compound, system, theory, remark, result
Ge(100)(2×1) with two Br atoms per dimer (one on each Ge), "etch step (*Ge)2GeBr2 → the surface without it + GeBr2(g) (GeBr2 leaving; once the site has reacted with 1 Br2), 1.28 nm² cell", transition-state theory on HSE06-D3(BJ)//r2SCAN+rVV10, r2SCAN+rVV10 missed its lab check on barriers; a lower path may exist; includes the strain of a crowded layer; one ligand starts as a bridge to another atom; other bonds change too, log10(k/s⁻¹) for barrier crossing at 25 °C 1.6; log10(k/s⁻¹) for barrier crossing at 250 °C 6.4; log10(k/s⁻¹) for barrier crossing at 600 °C 9.0
hydroxylated α-Al₂O₃(0001) with 15.3 bridging OH/nm², "reaction O-H* + Fe(iPr-amd)2 → O-Fe(iPr-amd)* + HiPr-amd (first ligand exchange; iPr-amd = N,N'-diisopropylacetamidinato), 1.37 nm² cell", transition-state theory on ωB97M-V//r2SCAN+rVV10, r2SCAN+rVV10 missed its lab check on barriers; crowded by its periodic images; the products lie above the transition state, log10 of the rate coefficient in s⁻¹ for crossing the barrier out of the adsorbed state at 100 °C 8.3; log10 of the rate coefficient in s⁻¹ for crossing the barrier out of the adsorbed state at 200 °C 9.3; log10 of the rate coefficient in s⁻¹ for crossing the barrier out of the adsorbed state at 300 °C 9.9; log10 of the rate coefficient in s⁻¹ for crossing the barrier out of the adsorbed state at 400 °C 10.3
Co(0001) with 4.8 Cl per nm² on its terrace, "etch step *CoCl + *Cl → CoCl2(g) (the Co is an adatom, and takes Cl from the terrace), 0.84 nm² cell", transition-state theory on r2SCAN+rVV10, not checked against measurements; a lower path may exist; the products lie above the transition state; the saddle may be that of another motion, log10 of the rate constant for crossing the barrier (in s⁻¹) at 25 °C 8.4; log10 of the rate constant for crossing the barrier (in s⁻¹) at 250 °C 10.3; log10 of the rate constant for crossing the barrier (in s⁻¹) at 600 °C 11.2
(0001) surface of β-Si₃N₄ terminated by NH₂ (6.0 nm⁻²) and NH (6.0 nm⁻²), "etch step (*N)2(*NH)SiF + HF(g) → (*N)2SiF2···*NH2 (HF adding across the Si-N back bond (to *NH); biaxially strained by -4%), 1.38 nm² cell", transition-state theory on HSE06-D3(BJ)//r2SCAN+rVV10 with a CCSD(T) cluster correction, r2SCAN+rVV10 missed its lab check on barriers; a lower path may exist, common logarithm of the rate coefficient in s⁻¹ for crossing the barrier from the adsorbed state at 25 °C -21.6; common logarithm of the rate coefficient in s⁻¹ for crossing the barrier from the adsorbed state at 250 °C -7.0; common logarithm of the rate coefficient in s⁻¹ for crossing the barrier from the adsorbed state at 600 °C 0.8
bare Au(111) facet, "reaction WCl5 → WCl4* + Cl* (dissociative adsorption), 1.16 nm² cell", transition-state theory on r2SCAN+rVV10, this method missed its lab check on barriers, log10 of the rate coefficient in s⁻¹ for crossing the barrier out of the adsorbed state at 100 °C 5.7; log10 of the rate coefficient in s⁻¹ for crossing the barrier out of the adsorbed state at 200 °C 7.1; log10 of the rate coefficient in s⁻¹ for crossing the barrier out of the adsorbed state at 300 °C 8.0; log10 of the rate coefficient in s⁻¹ for crossing the barrier out of the adsorbed state at 400 °C 8.6
clean InSb(110) surface, "reaction AsH2C(CH3)3(g) → AsHC(CH3)3* + H* (dissociative adsorption; AsHC(CH3)3 goes to the In atom and H to the Sb atom) at two bonded surface atoms (bare In and bare Sb), 1.80 nm² cell", transition-state theory on HSE06-D3(BJ)//r2SCAN+rVV10, r2SCAN+rVV10 missed its lab check on barriers, log10 of the rate coefficient in s⁻¹ for crossing the barrier out of the adsorbed state at 300 °C 1.1; log10 of the rate coefficient in s⁻¹ for crossing the barrier out of the adsorbed state at 400 °C 2.8; log10 of the rate coefficient in s⁻¹ for crossing the barrier out of the adsorbed state at 500 °C 4.1
otherwise clean GaSb(110), "reaction SiH3* → SiH2* + H* (decomposition of an adsorbed fragment; the group's H moves to a surface Ga atom that is two bonds from its site, and its Si atom bonds to a surface Sb atom that is bonded to its site) at two bonded surface atoms (Ga-SiH3 and Sb-H), 1.58 nm² cell", transition-state theory on HSE06-D3(BJ)//r2SCAN+rVV10, r2SCAN+rVV10 missed its lab check on barriers, log10 of the rate constant in s⁻¹ at 400 °C 2.3; log10 of the rate constant in s⁻¹ at 550 °C 4.1; log10 of the rate constant in s⁻¹ at 700 °C 5.4
low-cristobalite SiO₂(101) with 4.9 single silanol groups per square nanometre, "reaction O-AlMe(OiPr)* + OH → O-Al(OH)(OiPr)* + Me (ligand's substitution by a radical; following O-H* + AlMe2(OiPr) → O-AlMe(OiPr)* + CH4; the grafted Al is bonded to one O and one OH of the surface), 1.63 nm² cell", transition-state theory on rev-vdW-DF2//r2SCAN+rVV10, not checked against measurements; a barrierless path may exist; an electron probably moves on adsorption; the saddle may be that of another motion; the surface has already gained unpaired spins, log10 of the rate coefficient in s⁻¹ for crossing the barrier out of the adsorbed state at 100 °C 7.4; log10 of the rate coefficient in s⁻¹ for crossing the barrier out of the adsorbed state at 200 °C 8.5; log10 of the rate coefficient in s⁻¹ for crossing the barrier out of the adsorbed state at 300 °C 9.2; log10 of the rate coefficient in s⁻¹ for crossing the barrier out of the adsorbed state at 400 °C 9.7
"amorphous Si2N2O with 1.7 NH2, 3.4 OH and 3.4 NH per nm²", "etch step (*NH)(*O)SiF2 + HF(g) + HF(g) → (*O)SiF3···*NH2 + HF(g) (HF adding across the Si-N back bond, with a second HF as the proton's relay; once the site has reacted with 1 HF), at the Si that starts bonded to F at 1.58, F at 1.60, O at 1.62 and N at 1.68 Å, 1.18 nm² cell", transition-state theory on r2SCAN+rVV10, "this method missed its lab check on barriers; a higher saddle may lie on the way; a proton is already shared or passed in the adsorbed state; its edge-sharing tetrahedra may be unusually reactive; one patch of a glass that a learned potential made; one site of one small amorphous model; the surface is metastable, as it has a lower form", common logarithm of the rate coefficient in s⁻¹ for crossing the barrier from the adsorbed state at 25 °C -10.5; common logarithm of the rate coefficient in s⁻¹ for crossing the barrier from the adsorbed state at 250 °C -0.8; common logarithm of the rate coefficient in s⁻¹ for crossing the barrier from the adsorbed state at 600 °C 4.4
H-passivated AlN(0001) (2×2) surface with N adatoms, "reaction CH3(g) + H* → CH4(g) (abstraction by a radical) at a surface N adatom, 1.00 nm² cell", transition-state theory on HSE06-D3(BJ)//r2SCAN+rVV10, r2SCAN+rVV10 missed its lab check on barriers; a higher saddle may lie on the way; an electron probably moves on adsorption; the barrier may be largely the molecule's release from another site; the surface has already gained unpaired spins, log10 of the rate coefficient in s⁻¹ for crossing the barrier out of the adsorbed state at 1100 °C 9.2; log10 of the rate coefficient in s⁻¹ for crossing the barrier out of the adsorbed state at 1350 °C 9.9; log10 of the rate coefficient in s⁻¹ for crossing the barrier out of the adsorbed state at 1600 °C 10.4
bare WZ ZnO (10-10) surface, "etch step *OH + *OH → *O + H2O(g) (H2O forming from OH and a neighbouring OH; once the site has reacted with 2 HF), 1.34 nm² cell", transition-state theory on r2SCAN+rVV10, not checked against measurements; the initial surface may have a lower form; the products lie above the transition state, log10(k/s⁻¹) for barrier crossing at 25 °C -14.8; log10(k/s⁻¹) for barrier crossing at 250 °C -2.7; log10(k/s⁻¹) for barrier crossing at 600 °C 3.7
"hydroxylated monoclinic HfO2(-111), with 2.3 terminal OH and 2.3 bridging OH per nm²", "reaction O-H* + O-Zr(NMe2)3* → (O)2Zr(NMe2)2* + HNMe2 (later ligand exchange; following O-H* + Zr(NMe2)4 → O-Zr(NMe2)3* + HNMe2; the grafted Zr is bonded to two O of the surface), 1.31 nm² cell", transition-state theory on RPBE//r2SCAN+rVV10, r2SCAN+rVV10 missed its lab check on barriers, log10 of the rate constant in s⁻¹ at 100 °C -4.8; log10 of the rate constant in s⁻¹ at 200 °C -1.2; log10 of the rate constant in s⁻¹ at 300 °C 1.1; log10 of the rate constant in s⁻¹ at 400 °C 2.8
bare Cu(111), "reaction OH* → O* + H* (ligand's decomposition on a metal; following H2O → OH* + H), 0.88 nm² cell", transition-state theory on rev-vdW-DF2//r2SCAN+rVV10, not checked against measurements, log10 of the rate constant in s⁻¹ at 100 °C -6.6; log10 of the rate constant in s⁻¹ at 200 °C -2.5; log10 of the rate constant in s⁻¹ at 300 °C 0.2; log10 of the rate constant in s⁻¹ at 400 °C 2.1
Ti(0001) at a terrace loading of 0.8 I/nm², "etch step *Ti + *I → TiI(g) (the Ti is an adatom, and takes I from the terrace), 1.19 nm² cell", transition-state theory on RPBE//r2SCAN+rVV10, not checked against measurements; its electronic state is in doubt; r2SCAN+rVV10's magnetism here may be an artefact; the products lie above the transition state, log10 of the rate constant for crossing the barrier (in s⁻¹) at 25 °C 11.2; log10 of the rate constant for crossing the barrier (in s⁻¹) at 250 °C 11.6; log10 of the rate constant for crossing the barrier (in s⁻¹) at 600 °C 11.8
bare (10-10) face of GaN with +1.5% strain parallel to the surface, "reaction NH3(g) → NH2* + H* (dissociative adsorption; NH2 goes to the Ga atom and H to the N atom) at two bonded surface atoms (bare Ga and bare N), 1.35 nm² cell", transition-state theory on HSE06-D3(BJ)//r2SCAN+rVV10, r2SCAN+rVV10 missed its lab check on barriers, log10 of the rate coefficient in s⁻¹ for crossing the barrier out of the adsorbed state at 700 °C 9.7; log10 of the rate coefficient in s⁻¹ for crossing the barrier out of the adsorbed state at 900 °C 10.3; log10 of the rate coefficient in s⁻¹ for crossing the barrier out of the adsorbed state at 1100 °C 10.7
bixbyite In₂O₃(111) ALD starting surface with 3.4 bridging hydroxyls (OH) per nm², "reaction O-InCl2* + H2O → O-InCl(OH)* + HCl (co-reactant's ligand exchange; following O-H* + InCl3 → O-InCl2* + HCl; the grafted In is bonded to one O and one OH of the surface), 1.78 nm² cell", transition-state theory on ωB97M-V//r2SCAN+rVV10, r2SCAN+rVV10 missed its lab check on barriers; a higher saddle may lie on the way; the products lie above the transition state; the saddle may be that of another motion, log10 of the rate coefficient in s⁻¹ for crossing the barrier out of the adsorbed state at 400 °C 2.3
bare InP(110) surface, "reaction H2O → OH* + H* (dissociative adsorption), 1.47 nm² cell", transition-state theory on r2SCAN+rVV10, this method missed its lab check on barriers, log10 of the rate coefficient in s⁻¹ for crossing the barrier out of the adsorbed state at 400 °C 2.8
bare W(110) facet, "reaction WCl5 → WCl4* + Cl* (dissociative adsorption), 1.13 nm² cell", transition-state theory on RPBE//r2SCAN+rVV10, r2SCAN+rVV10 missed its lab check on barriers; a barrierless path may exist; a lower path may exist, log10 of the rate coefficient in s⁻¹ for crossing the barrier out of the adsorbed state at 100 °C 7.3; log10 of the rate coefficient in s⁻¹ for crossing the barrier out of the adsorbed state at 200 °C 8.4; log10 of the rate coefficient in s⁻¹ for crossing the barrier out of the adsorbed state at 300 °C 9.1; log10 of the rate coefficient in s⁻¹ for crossing the barrier out of the adsorbed state at 400 °C 9.6